Simulation summary

formula; system; theory; remark; total electron ionization cross section at 100 eV [Å²]; total electron ionization cross section at 200 eV [Å²]; total electron ionization cross section at 500 eV [Å²]; total electron ionization cross section at 1000 eV [Å²]
gaseous SnMe2(OH)2; name: dihydroxodimethyltin; binary-encounter-Bethe (BEB) theory on G0W0 levels//ωB97X-D3(BJ); not checked against measurements; 13.8; 11.1; 6.57; 3.99